DFT results

DFT (PBEsol) run on YB4 (yttrium tetraboride) [No. 127], Cl incorporated on the B sublattice (site 2 of 3), 1 out of 32 finished: energy of substitution = 5.14 eV
DFT (PBEsol) run on TiCo4Ge6(001) [No. 121], 12.7 Å slab finished: specific surface energy = 1.54 J m⁻²
r2SCAN meta-GGA run on TiMn4Te4 [No. 87] (remark: doubtful: it includes the strain energy of another functional's geometry) finished: E_form = -0.29 eV atom⁻¹
DFT (PBEsol) run on Pb6Se5 [C2/m] finished: θ_D from the mean sound velocity = 151.8 K
r2SCAN meta-GGA run on FrCdP(100) [No. 129], 11.2 Å slab finished: ionisation energy = 3.00 eV
PET-OMat-S (machine-learned potential) run on CoPt3 [Pmmm] finished: E_form = -0.05 eV atom⁻¹
DFT (PBEsol) run on CoPd3Ni4(100) [No. 139], 9.2 Å slab finished: specific surface energy = 2.22 J m⁻²
DFT (PBEsol) run on In5AlP4Sb2 [No. 1], Ru incorporated on the In sublattice (site 1 of 5), 1 out of 20 (remark: doubtful) finished: energy of substitution = 1.00 eV
DFT (PBEsol) run on MnPd4Cu4 [No. 139] finished: elastic modulus C13 = 150.8 GPa, elastic modulus C33 = 231.5 GPa, elastic modulus C44 = 94.17 GPa, maximum site-projected spin moment = 3.673 μB, VRH Poisson's ratio = 0.337, isotropic aggregate V_P = 5.045 km/s
DFT (PBEsol) run on B2 NiMn, Cd incorporated on the Mn sublattice, 1 out of 16 finished: energy of substitution = 0.05 eV
r2SCAN meta-GGA run on MnSbS2Br [No. 12] finished: maximum site-projected spin moment = 4.483 μB
DFT (PBEsol) run on FeSb2Se4 [P-1], P substituting for Se (site 2 of 4), 1 in 16 (remark: not the ground state; doubtful) finished: density of electronic states g(E) within roughly 0.4 eV on either side of the Fermi level = 0.612 states/eV per atom, spin polarisation in the vicinity of the Fermi level = -11.57 %, total spin magnetic moment of the cell = 2.554 μB, maximum site-projected spin moment = 2.592 μB
HISS run on FrRuF6 [R-3m], (11-20) surface, 4.1 Å film finished: computed E_gap = 4.97 eV
r2SCAN meta-GGA run on YCu2As2 [No. 164], neutral Y monovacancy, 30-atom supercell, referenced to the pure elements finished: ΔE_f = 5.24 eV
rVV10 run on Mn2GeI6 [No. 162], neutral Mn monovacancy, 27-atom supercell, referenced to the pure elements (remark: not the ground state) finished: ΔE_f = 1.26 eV
HSE12s run on Ti2AgAl3 [No. 156] finished: computed E_gap = 0.00 eV
DFT (PBEsol) run on Y3Pt8Cu [No. 1], neutral interstitial O, 36-atom supercell, referenced to the pure elements (remark: doubtful: a reported test of magnetic order or of stability may not show what is said of it) finished: ΔE_f = -2.07 eV
DFT-LDA run on SnPtO4, Ge substituting for Sn in a sheet, 16.7% Ge finished: ionisation energy = 7.77 eV
r2SCAN meta-GGA run on BaSr2Zn [P4mm], (110) surface, 5.7 Å film finished: density of electronic states g(E) within roughly 0.2 eV on either side of the Fermi level = 1.094 states/eV per atom
r2SCAN meta-GGA run on CaIrO3 (calcium iridate) [No. 182], N incorporated on the O sublattice, 1 out of 18 finished: unit-cell edge length a = 5.511 angstrom, length of lattice vector c = 5.165 angstrom, mean dopant–neighbour distance over the 2 closest atoms = 1.904 angstrom, atomic volume change ΔΩ/Ω_0 = 0.409 %
r2SCAN meta-GGA run on Cs2PbSbH(010) [No. 11], 7.0 Å slab finished: specific surface energy = 0.26 J m⁻²
PET-OMat-S (machine-learned potential) run on Ba2HgSb2 [No. 36] finished: Voigt–Reuss–Hill shear modulus = 14.53 GPa, VRH-averaged elastic modulus E = 37.15 GPa, VRH Poisson's ratio = 0.279, isotropic aggregate V_P = 2.783 km/s, S-wave velocity of the polycrystalline material = 1.542 km/s, θ_D from the mean sound velocity = 150.7 K
OFR2 run on Rb2Ag2HfS4 [No. 21], Sb incorporated on the Hf sublattice, 1 out of 4 finished: total spin magnetic moment of the cell = 1 μB, maximum site-projected spin moment = 0.140 μB
WC run on Cu2O (cuprous oxide) [No. 96], (100) face, 3.7 Å slab (remark: doubtful: it includes the strain energy of another functional's geometry) finished: specific surface energy = 0.80 J m⁻²